{"formula": "MoSe3TeW", "sg": "P3m1", "case": "+1.6% (0001) biaxial strain", "xc": "rev-vdW-DF2", "relative change in the (0001) interplanar spacing [%]": -0.739}
{"formula": "STeZn2", "sg": "R3m", "case": "-1.6% (0001) biaxial strain", "xc": "DFT (PBEsol)", "relative change in the (0001) interplanar spacing [%]": 1.006}
{"formula": "zirconium ruthenium nitride ZrRuN2", "sg": "R-3m", "case": "+1% (0001) biaxial strain", "xc": "DFT (PBE)", "relative change in the (0001) interplanar spacing [%]": -0.777}
{"formula": "scandium indium gallium oxide ScIn2GaO6", "sg": "R3", "case": "-1.5% (0001) biaxial strain", "xc": "DFT (PBE)", "relative change in the (0001) interplanar spacing [%]": 1.388}
{"formula": "magnesium scandium gallium oxide MgScGaO4", "sg": "R3m", "case": "+3% (0001) biaxial strain", "xc": "DFT (r2SCAN)", "relative change in the (0001) interplanar spacing [%]": -2.750}
{"formula": "sodium niobium nitride NaNbN2", "sg": "R-3m", "case": "+1% (0001) biaxial strain", "xc": "DFT (r2SCAN)", "relative change in the (0001) interplanar spacing [%]": -0.387}
{"formula": "delta-MoN", "sg": "P63mc", "case": "+0.5% biaxial strain in the (0001) plane", "xc": "DFT (PBE)", "relative change in the (0001) interplanar spacing [%]": -0.302}
{"formula": "S5Sn2Te3W2", "sg": "P3m1", "case": "-0.5% (0001) biaxial strain", "xc": "r2SCAN+D3(BJ)", "relative change in the (0001) interplanar spacing [%]": 0.212}